| Formula | Space group | Theory | Result |
|---|---|---|---|
| ScMgPdIn | #216 | r²SCAN | 5p-projected electron count per In site in the occupied bands 3.1; mean energy of the filled indium 5p states measured from the Fermi level -2.63 eV |
| Zr2Ni4InAl | #164 | r²SCAN | 5p-projected electron count per In site in the occupied bands 2.6; mean energy of the filled indium 5p states measured from the Fermi level -2.98 eV; 3p-projected electron count per Al site in the occupied bands 2.5; mean energy of the filled aluminum 3p states measured from the Fermi level -2.91 eV |
| Y5MgSe6 | #12 | r²SCAN | 4d-projected electron count per Y site in the occupied bands 2.2; 4p-projected electron count per Se site in the occupied bands 4.7; mean energy of the filled selenium 4p states measured from the Fermi level -5.20 eV |
| CaPd3B | #63 | r²SCAN | 4d-projected electron count per Pd site in the occupied bands 9.3; mean energy of the filled palladium 4d states measured from the Fermi level -3.50 eV; 2p-projected electron count per B site in the occupied bands 2.6; mean energy of the filled boron 2p states measured from the Fermi level -4.27 eV |
| Cs2Mo7O22 | #15 | r²SCAN | 5p-projected electron count per Cs site in the occupied bands 6.0; barycentre of the filled part of the Cs 5p band referenced to the valence band edge E_v -5.70 eV; 4d-projected electron count per Mo site in the occupied bands 3.4; barycentre of the filled part of the Mo 4d band referenced to the valence band edge E_v -3.90 eV; 2p-projected electron count per O site in the occupied bands 4.7; barycentre of the filled part of the O 2p band referenced to the valence band edge E_v -2.30 eV |
| POCl2F | P21/c | r2SCAN+rVV10 | 2p-projected electron count per F site in the occupied bands 5.5; barycentre of the filled part of the F 2p band referenced to the valence band edge E_v -5.01 eV |
| Nb3Te5 | #1 | r2SCAN+rVV10 | 4d-projected electron count per Nb site in the occupied bands 4.4; mean energy of the filled niobium 4d states measured from the Fermi level -2.58 eV; 5s-projected electron count per Te site in the occupied bands 1.7; mean energy of the filled tellurium 5s states measured from the Fermi level -11.80 eV; 5p-projected electron count per Te site in the occupied bands 4.2; mean energy of the filled tellurium 5p states measured from the Fermi level -3.51 eV |
| C10H16O2 | Cc | r2SCAN+rVV10 | 2p-projected electron count per C site in the occupied bands 2.9; barycentre of the filled part of the C 2p band referenced to the valence band edge E_v -4.36 eV; 1s-projected electron count per H site in the occupied bands 0.7; barycentre of the filled part of the H 1s band referenced to the valence band edge E_v -4.64 eV; 2p-projected electron count per O site in the occupied bands 4.7; barycentre of the filled part of the O 2p band referenced to the valence band edge E_v -3.54 eV |